Simulation summary

Ti2PdNiSi4 (Pm) | DFT (PBEsol) | DOS near E_F (about ±0.2 eV) 0.456 states/eV per atom
Ga₄C (Pm3̄m, no. 221) | MS2 | DOS near E_F (about ±0.2 eV) 0.439 states/eV per atom | ΔE (vs. P4̄3m phase) 149.6 meV atom⁻¹